r²SCAN+rVV10 predicts that methoxo(methyl)bis(methylcyclopentadienyl)hafnium adsorbed on H-passivated Si(100)-2×1 with each dimer atom bonded to one H (1.18 nm² cell) has a shortest distance from the molecule's Hf to the surface's H of 3.40 angstrom.
harmonic transition-state theory on r²SCAN+rVV10//rev-vdW-DF2 gives the dissociation of adsorbed MoO2(NH2) into adsorbed MoO(NH2) and O on Mo/N-terminated β-Mo2N(001) (remark: the same calculation in rev-vdW-DF2 missed its lab check on barriers) a log₁₀ of the forward rate constant kf (s⁻¹) at 200 °C of 3.1, a log₁₀ of the forward rate constant kf (s⁻¹) at 300 °C of 4.8, a log₁₀ of the forward rate constant kf (s⁻¹) at 400 °C of 6.1 and a 300 °C reverse rate constant per site at unit coverages, log10(k/s⁻¹) of 7.3.
LC-ωPBE-D3(BJ)/SMD//B3LYP-D4 with no outer waters and a literature proton hydration energy gives the aqueous half-reaction [Mn(NH3)6]³⁺ + e⁻ ⇌ [Mn(NH3)6]²⁺ (remark: the same calculation in ωB97M-V/SMD missed its lab check; the method's mean absolute error on like measurements is 0.44 V) an E° vs SHE of 0.91 V.
TASK on r²SCAN+rVV10 geometries predicts that 2H-MoS2:V (P63/mmc, [V] = 3.7×10²⁰ cm⁻³, 2% of Mo sites) (bulk layered crystal, periodic array of neutral dopants, at the undoped r2SCAN+rVV10 lattice, no spin-orbit coupling) (remark: not checked against measurements) has an impurity scattering potential for holes (rms matrix element times cell volume) at q = 0.46 Å⁻¹ and 0.31 eV from the valence band edge of 120 eV Å³.
RPBE ΔSCF on r²SCAN+rVV10 geometries predicts that a Si atom (in H4NSi3; bonded to H and N, and to 2 Ru and Al of the surface) of reacted trisilylamine (split into H4NSi3 (on Al and Ru) and 5 × H (on Ru)) on clean RuAl(110) surface (coverage 1.00 per nm²) (remark: its lab check passed, but had no case like this; other products may be lower) has a Si 2p3/2 core-level binding energy (CLBE, Fermi-level reference, aligned to one measured peak) of 99.37 eV.
scalar-relativistic CCSD(T) gives a neutral Mn atom interacting with a neutral Sr atom in vacuum (lowest electronic state found, relative to the separate atoms) (remark: not checked against measurements) a V(r = 0.35 Å) of 4352.6 eV, a V(r = 0.4 Å) of 2991.2 eV, a V(r = 0.45 Å) of 2140.6 eV, a V(r = 0.5 Å) of 1574.6 eV, a V(r = 0.6 Å) of 890.3 eV and a V(r = 0.7 Å) of 525.7 eV.
rev-vdW-DF2//r²SCAN+rVV10 predicts that the etch step CH3F(g) → CH3 (on 1 N) + F (on 1 Si) (CH3F breaking its C-F bond) on clean (0001)-oriented β-Si3N4 surface (1.50 nm² cell) (remark: not checked against measurements; the surface is metastable, as it has a lower form) has an initial-state adsorption energy Ead (negative for binding) of -1.01 eV and a product energy relative to the separated reactants of -4.19 eV.
r²SCAN on r²SCAN+rVV10 geometries gives a surface Ga atom (bonded to 3 As, and to Cl and Hf of the adsorbate; 0.6 Å below the adsorbate-free surface's top heavy atom) beside intact adsorbed HfCl4 on clean GaAs(110) surface (coverage 0.74 per nm²) a ground-state QTAIM charge of Ga of 0.76 e and a Bader atomic charge q(Ga) in the core-hole final state, hole charge counted of 0.71 e.
r²SCAN+rVV10 gives the reaction WF6 → WF5* + F* (dissociative adsorption) on bare Ru(0001) (1.01 nm² cell) (remark: the saddle covers only a later part of the step) a zero-point vibrational contribution to the activation energy out of the adsorbed precursor state of -0.02 eV and a ΔZPE of the transition state relative to the separated reactants of -0.02 eV.
PBEsol ΔSCF on HSE06 geometries predicts that an O atom (bonded to 3 Si at 1.75 to 1.82 Å; 4.6 Å from the defect's centre; 4.4 Å into the amorphous SiO2 from the interface at the Ga face (0001) of GaN) at an O vacancy (charge +2; 3.6 Å into the amorphous SiO2 from the interface at the Ga face (0001) of GaN) in a stack of SiO2/GaN (polar faces) (remark: atoms' shifts narrowly missed their lab check; one small model of the interface; atoms move off their sites) has an O 1s binding energy shift relative to the average inside the defect-free amorphous SiO2 of 2.68 eV, an initial-state term of the O 1s XPS chemical shift, measured from the mean peak position within the amorphous SiO2 layer of the model without the defect of 3.13 eV and an O 1s final-state shift, referenced to the mean peak position in the interior of the pristine amorphous SiO2 of -0.45 eV.
DFT-LDA predicts that Pca2₁ HfO2 with 3.12% Mg on cation sites, compensated by vacancies on 1.56% of O sites ((111) film at -1% biaxial strain, one quasi-random Hf31MgO63 cell, uniform polarization reversal with oxygen crossing the cation planes, through Pbcm) (remark: not checked against measurements) has an energy barrier for polarization reversal of 152.3 meV per formula unit, an energy difference between the reversed and initial states at fixed dopant positions of 0.3 meV per formula unit and a Ps = ΔP/2 along the c axis of 65.5 μC cm⁻².
transition-state theory on r²SCAN+rVV10 predicts that FC6H4NH2 adsorbed on amorphous SiO2 with a methylated surface, used as a model of SiOCH, having 2.8 Si-CH3 and 1.4 OH per square nanometer (1.45 nm² cell) (remark: not checked against measurements; one patch of a glass that a learned potential made; the slab may have a lower form) has an activation energy of non-dissociative desorption at 250 °C (Arrhenius) of 0.83 eV, a log10 A (s⁻¹), molecular desorption, 250 °C of 17.8, a common logarithm of k_des in s⁻¹ for the molecularly adsorbed species leaving intact at 150 °C of 7.9, a common logarithm of k_des in s⁻¹ for the molecularly adsorbed species leaving intact at 250 °C of 9.8, a common logarithm of k_des in s⁻¹ for the molecularly adsorbed species leaving intact at 350 °C of 11.0 and a common logarithm of k_des in s⁻¹ for the molecularly adsorbed species leaving intact at 450 °C of 11.9.
r²SCAN gives the point defect Se_C in 4H-SiC (in its lowest form at each charge) (remark: not checked against measurements) an algebraically smallest eigenvalue of Pij, the elastic dipole tensor, in the +2 charge state with EF at the valence-band edge (positive if the crystal expands) of 12.8 eV, a middle eigenvalue of the elastic dipole tensor, charge state +2, EF at the valence band maximum (positive for lattice expansion) of 22.3 eV and a largest principal value of the elastic dipole tensor in charge state +2 with the Fermi level at the VBM (positive for lattice expansion) of 22.3 eV.
detailed balance with unit sticking on r²SCAN+rVV10//rev-vdW-DF2 predicts that CpH on the Al/Ir-terminated IrAl(110) surface (remark: the same calculation in rev-vdW-DF2 missed its lab check on binding energies) has a log10 of the desorption rate constant in s⁻¹ at 200 °C of -6.8, a log10 of the desorption rate constant in s⁻¹ at 300 °C of -2.4 and a log10 of the desorption rate constant in s⁻¹ at 400 °C of 0.6.
r²SCAN gives a-InGaZnO (In:Ga:Zn = 1:1:2) with one O atom replaced by F (at an O site originally bonded to Ga at 1.90 Å, Zn at 2.08 Å, In at 2.09 Å, Zn at 2.25 Å, Fermi level at the conduction band minimum, against ½F2 and ½O2) (remark: a learned potential made the glass; not checked against measurements; one site in one model; includes a lasting rearrangement of the glass) a formation energy in charge state +1 of -0.73 eV.
HSE06 on r²SCAN+rVV10 geometries predicts that polar orthorhombic (Pca21) Hf0.5Zr0.5O2 with Si on 6.25% of the cation sites (stress-free, one quasi-random Hf15Zr15Si2O64 cell, uniform polarization reversal with oxygen crossing the cation planes, through Pbcm) has a calculated energy gap (at the transition state) of 5.6 eV.
PBEsol ΔSCF on r²SCAN+rVV10 geometries predicts that an N atom (bonded to N) of intact adsorbed N2 on O-covered Ir(111) (0.25 ML, fcc sites, 2×2) (coverage 0.98 per nm²) has a N 1s core-level binding energy (CLBE, Fermi-level reference, aligned to one measured peak) of 398.96 eV.
TASK predicts that an O vacancy near the interface of amorphous Al2O3 on amorphous InGaZn4O7 (5.0 Å into the amorphous InGaZn4O7 from interface 2, at a site bonded to 1 Ga + 3 In + 1 Zn) (remark: one site in one model; shallow levels aren't counted; a lower structure may be missing) has a q(EF = E_VBM), a-InGaZn4O7 of 2 e and a stable charge q with the Fermi energy at the amorphous InGaZn4O7 conduction-band edge of 0.00 e.
PBE0-D3(BJ)//ωB97X-D3(BJ) predicts that the gas-phase dissociation CoH(chd) → Co(chd) + H (chd: 1,3-cyclohexadiene) (remark: not checked against measurements; a ground state's spin is unsure) has a bond dissociation energy at 0 K of 3.01 eV.
HSE predicts that a single oxygen vacancy flanked by 2 N that substitute for 2 O, near the interface of amorphous SiO2 on amorphous InGaZnO4 (0.8 Å into the amorphous InGaZnO4 from interface 1) (remark: one site in one model; one charge is only metastable; includes a wider rearrangement of the stack; an unsure charge correction; this method missed its lab check) has an Et − Ev (+4/+3), a-InGaZnO4 of 2.86 eV.
r²SCAN predicts that Li/In co-doped zinc-blende ZnO (4.17% Li and 4.17% In, as fractions of cation sites) (stress-free, one quasi-random Zn44Li2In2O48 cell) (remark: not checked against measurements) has an a lattice parameter of 4.566 angstrom.
transition-state theory on r²SCAN+rVV10 gives Mo(CO)6 adsorbed on native oxide of tungsten, modeled as amorphous WO3 with 4.1 OH per nm² (1.46 nm² cell, gas at 10 Pa) (remark: not checked against measurements; one patch of a glass that a learned potential made) a log₁₀ of the equilibrium fractional surface coverage of the undissociated molecule at 250 °C, reactions excluded of -7.7.
transition-state theory on r²SCAN+rVV10 predicts that the reaction Si-O + H2 → Si-H + H-O of one molecule with one Si-O bond in Si2N2O in non-crystalline form (at one 1.63 Å bond picked for a low transition state, with the attacked Si bonded to 3 O and 1 N, and the leaving O to 2 Si at an angle of 120° to the bond) (remark: not checked against measurements; a learned potential made the glass; the attacked bond doesn't fully break; no tunnelling or back reaction) has a log10(A/s⁻¹) at 25 °C (ZPE term included in A) of 11.7, a log10 of the first-order rate constant in s⁻¹ at 400 °C for a molecule adjacent to the bond of -1.2, a log₁₀ k_eff (effective rate per bond in s⁻¹, equilibrium with 1 bar gas, 400 °C) of -5.5, a log10(A/s⁻¹) at 400 °C (ZPE term included in A) of 11.5, a log10 of the first-order rate constant in s⁻¹ at 900 °C for a molecule adjacent to the bond of 4.1 and a log₁₀ k_eff (effective rate per bond in s⁻¹, equilibrium with 1 bar gas, 900 °C) of -0.3.
rev-vdW-DF2 gives conversion of the ring species cyclo[C(CHCH)CHCHCHCH]* to cyclo[C(CHC)CHCHCHCH]* with release of H* onto Ni(111) (remark: not checked against measurements) a reaction energy for separately adsorbed reactants and products of -0.04 eV.
HSE06 on r²SCAN geometries gives an O atom (bonded to 1 Ga and 2 Zn at 1.83 to 2.00 Å) in amorphous Ga-Zn oxide (Ga:Zn = 1:2) (defect-free, quenched sample 2) (remark: such values missed their lab check; a learned potential made the glass) a ¹⁷O quadrupolar coupling constant C_Q of 5.40 MHz.
r²SCAN predicts that Ir substituting for Nb at the unstable stacking fault for 1/2[1-11] slip on (110) in Nb in Im-3m (remark: not checked against measurements) has a segregation energy at the site closest to the fault plane (negative = bound) of 0.323 eV, a segregation energy at the lowest-energy site near the fault (negative = bound) of 0.026 eV and a Δγ per 1% of sites (dilute random solution estimate) of 21.9 mJ/m².
ωB97M-V/SMD//B3LYP-D4 predicts that Si–O bond scission in aqueous Si(OH)F2-OSiH3, a molecular model of SiO2, by H2O with the aid of HF (3 further explicit waters, etchant at 1 mol/L, associative path) (remark: this method missed its lab check) has a maximum Gibbs energy rise from the reactants or any minimum to a later transition state at 25 °C of 51.8 kJ/mol, a log10(k_Eyring/s⁻¹) per bond at 25 °C with 1 mol/L etchant of 3.7 and a log_10 of the second-order transition-state theory rate constant per bond in M⁻¹ s⁻¹ (25 °C, dilute limit) of 3.7.
GGA-PBEsol gives polar orthorhombic (Pca21) HfO2 with La on 6.25% of the cation sites and F on 3.12% of the anion sites (stress-free, one quasi-random Hf30La2O62F2 cell, lowest unconstrained path found for polarization reversal in 32 formula units) (remark: not checked against measurements) an energy barrier for polarization reversal of 51.6 meV per formula unit.
binary-encounter-Bethe (BEB) theory on Hartree-Fock orbitals with an ωB97M-V threshold predicts that gaseous [CuI]2 (name: copper monoiodide dimer) (remark: not checked against measurements; Hartree-Fock's electronic state may differ from DFT's) has a total electron ionization (EI) cross-section maximum of 15.3 Å² and an electron ionization (EI) cross-section peak energy of 71 eV.
harmonic transition-state theory on RPBE//rev-vdW-DF2 gives the Langmuir–Hinshelwood step NH* + O* → OH* + N* on Si-terminated CoSi2(111) a 200 °C forward rate constant per site at unit coverages, log10(k/s⁻¹) of 8.0, a 300 °C forward rate constant per site at unit coverages, log10(k/s⁻¹) of 8.9 and a 400 °C forward rate constant per site at unit coverages, log10(k/s⁻¹) of 9.5.
ωB97M-V//PBE0-D3(BJ) gives the gas-phase reaction Zn(OAc)2 → Zn(OAc) + OAc (remark: not checked against measurements) a BDE at 298 K of 440.1 kJ/mol, a Gibbs free energy of reaction at 298 K and 1 bar of 384 kJ/mol, a Gibbs free energy of reaction at 500 K and 1 bar of 343 kJ/mol and a Gibbs free energy of reaction at 700 K and 1 bar of 303 kJ/mol.
PBEsol ΔSCF on HSE06 geometries predicts that the mean line of the regular O atoms inside the amorphous SiO2 in a stack of (001)-oriented monoclinic HfO2 on amorphous SiO2 (remark: one small model of the interface; includes this model's interface dipole) has an O 1s XPS chemical shift from the mean line in the interior of the monoclinic HfO2 layer of 1.80 eV.